formula; symmetry; case; method; remark; result
ordered Ga0.75Al0.25P; P-43m; Li_Al, ordered phase of the alloy, optimal growth conditions for incorporation, chemical potentials of -1.19 eV (Li) and -1.38 eV (Al) relative to their elemental references; r2SCAN with HSE06 band edges; not checked against measurements; "formation energy with Fermi level at valence band top (charge +3) 2.73 eV; formation energy with Fermi level at valence band top (charge +2) 2.87 eV; formation energy with Fermi level at valence band top (charge +1) 2.88 eV; formation energy with Fermi level at valence band top (charge -2) 3.77 eV; formation energy with Fermi level in mid gap 1.49 eV"
MgAl2O4 spinel; -; Au_Mg, optimal growth conditions for doping, Au at 0 eV and Mg at -5.14 eV on a chemical-potential scale where the pure elements are 0; r2SCAN with HSE06 band edges; "an unsure finite-size correction; not checked against measurements"; formation energy with Fermi level at valence band top (charge +3) 0.40 eV